At the GGA-PBEsol level, a neutral N vacancy defect in titanium nitride (TiN) [P6₃/mmc] (48-atom simulation cell) shows an average outward breathing displacement of the defect's nearest neighbours of 0.068 Å and a greatest distance moved by any host atom of 0.111 Å.
According to PBE+D3(BJ), a neutral Te vacancy defect (site 3 of 5) in BiSb₃SeTe₅ [Cm] (30-atom simulation cell) has an average outward breathing displacement of the defect's nearest neighbours of -0.218 Å and a greatest distance moved by any host atom of 0.246 Å.
At the PBE+D3(BJ) level, a neutral Hf vacancy defect in SmSI-type HfNCl (24-atom simulation cell) shows an average outward breathing displacement of the defect's nearest neighbours of 0.124 Å and a greatest distance moved by any host atom of 0.149 Å.
According to GGA-PBE, a neutral Pd vacancy in IrPt2PdSi4 [Pm] (under +2% of biaxial strain in the (001) plane (on the ordered crystal's own axes), 32-atom cell) has an average outward breathing displacement of the defect's nearest neighbours of -0.084 Å and a greatest distance moved by any host atom of 0.187 Å.
At the GGA-PBEsol level, a neutral Mn vacancy defect (next to 4 Ni) in manganese platinum nickel antimonide (Mn₃PtNi₂Sb₃) [P3m1] (36-atom simulation cell) shows an average outward breathing displacement of the defect's nearest neighbours of 0.075 Å and a greatest distance moved by any host atom of 0.077 Å.
According to GGA-PBEsol, a neutral Zn vacancy (site 3 of 5) in MgCd2Zn5O8 [P3m1] (48-atom cell) has an average outward breathing displacement of the defect's nearest neighbours of 0.288 Å and a greatest distance moved by any host atom of 0.300 Å.
According to GGA-PBEsol, a neutral Ta vacancy defect (site 1 of 3) in tantalum carbide (TaC) [P6₃mc] (36-atom simulation cell) has an average outward breathing displacement of the defect's nearest neighbours of 0.127 Å and a greatest distance moved by any host atom of 0.145 Å.
According to GGA-PBE, a neutral Ni vacancy defect (14-fold site) in intermetallic Ni₃Zn₂Al [P4/mmm] (24-atom simulation cell) has an average outward breathing displacement of the defect's nearest neighbours of -0.028 Å and a greatest distance moved by any host atom of 0.061 Å.
According to r²SCAN, neutral antisite Te on the Sn sublattice in rock-salt SnTe [Fm-3m] (32-atom simulation cell) has an average outward breathing displacement of the defect's nearest neighbours of 0.080 Å and a greatest distance moved by any host atom of 0.080 Å.
According to GGA-PBEsol, a neutral In vacancy defect in ordered In₀.₅Ga₀.₅Te [R-3m] (28-atom simulation cell) has an average outward breathing displacement of the defect's nearest neighbours of -0.077 Å and a greatest distance moved by any host atom of 0.211 Å.
At the GGA-PBE level, a neutral N vacancy in LiYNCl [R3m] (28-atom cell) shows an average outward breathing displacement of the defect's nearest neighbours of 0.162 Å and a greatest distance moved by any host atom of 0.293 Å.
According to GGA-PBEsol, a neutral Sr vacancy defect in SrCd₂PSb [P3m1] (30-atom simulation cell) has an average outward breathing displacement of the defect's nearest neighbours of -0.051 Å and a greatest distance moved by any host atom of 0.185 Å.
According to GGA-PBE, neutral antisite Cu on the Sc sublattice in scandium copper aluminum oxide (ScCu₂AlO₄) [P2/m] (32-atom simulation cell) has an average outward breathing displacement of the defect's nearest neighbours of -0.007 Å and a greatest distance moved by any host atom of 0.071 Å.
At the GGA-PBE level, a neutral Sb-on-As antisite (site 1 of 5) in In4Ga2As5Sb [P3m1] (36-atom cell) shows an average outward breathing displacement of the defect's nearest neighbours of 0.129 Å and a greatest distance moved by any host atom of 0.139 Å.
At the PBE+D3(BJ) level, a neutral Ti vacancy defect (site 2 of 2) in ordered TiNCl₀.₅Br₀.₅ [R3m] (24-atom simulation cell) shows an average outward breathing displacement of the defect's nearest neighbours of 0.152 Å and a greatest distance moved by any host atom of 0.190 Å.
According to GGA-PBE, a neutral In vacancy defect (site 2 of 2) in scandium indium aluminum nitride (Sc₄In₂AlN₇) [R3m] (42-atom simulation cell) has an average outward breathing displacement of the defect's nearest neighbours of 0.125 Å and a greatest distance moved by any host atom of 0.175 Å.
According to r²SCAN, neutral antisite Cd on the Zn sublattice in ordered Cd₀.₅Zn₀.₅S [P-4m2] (32-atom simulation cell) has an average outward breathing displacement of the defect's nearest neighbours of 0.173 Å and a greatest distance moved by any host atom of 0.173 Å.
According to GGA-PBE, a neutral Sb vacancy defect in CuPt-ordered GaAs₀.₅Sb₀.₅ (28-atom simulation cell) has an average outward breathing displacement of the defect's nearest neighbours of -0.322 Å and a greatest distance moved by any host atom of 0.633 Å.
At the GGA-PBEsol level, a neutral Si vacancy defect (site 2 of 4) in titanium tantalum silicide (TiTaSi₄) [Amm2] (30-atom simulation cell) shows an average outward breathing displacement of the defect's nearest neighbours of -0.061 Å and a greatest distance moved by any host atom of 0.273 Å.
At the GGA-PBEsol level, a neutral Hf vacancy defect in hafnium titanium nitride (Hf₂TiN₃) [P-3m1] (24-atom simulation cell) shows an average outward breathing displacement of the defect's nearest neighbours of 0.073 Å and a greatest distance moved by any host atom of 0.121 Å.
At the GGA-PBE level, a neutral O vacancy defect (next to 1 Ti) in ordered PbZr₀.₅Ti₀.₅O₃ [P4mm] (30-atom simulation cell) shows an average outward breathing displacement of the defect's nearest neighbours of 0.510 Å and a greatest distance moved by any host atom of 0.762 Å.
At the GGA-PBEsol level, neutral antisite S on the Se sublattice in ordered CdS₀.₇₅Se₀.₂₅ [P3m1] (32-atom simulation cell) shows an average outward breathing displacement of the defect's nearest neighbours of -0.080 Å and a greatest distance moved by any host atom of 0.108 Å.
According to GGA-PBEsol, a neutral N vacancy defect (next to 4 Ge) in ordered Ge₂.₅Si₀.₅N₄ [R-3m] (28-atom simulation cell) has an average outward breathing displacement of the defect's nearest neighbours of -0.027 Å and a greatest distance moved by any host atom of 0.161 Å.
At the GGA-PBE level, neutral antisite Zr on the Hf sublattice in ordered Hf₀.₅Zr₀.₅O₂ [P-4m2] (24-atom simulation cell) shows an average outward breathing displacement of the defect's nearest neighbours of 0.018 Å and a greatest distance moved by any host atom of 0.018 Å.